TaNbRu4Rh2 (Pmm2), Ir substituting for Ru (site 4 of 4), 1 in 16 by r2SCAN meta-GGA → lattice constant a 3.877 Å, lattice constant b 3.880 Å, lattice constant c 7.705 Å, mean distance from the doped site to its 12 nearest neighbours 2.743 Å, change in volume per atom 0.090 %
titanium germanide Ti$_5$Ge (C2/m) by r2SCAN+SOC → density of states within about 0.4 eV of the Fermi level 1.131 states/eV per atom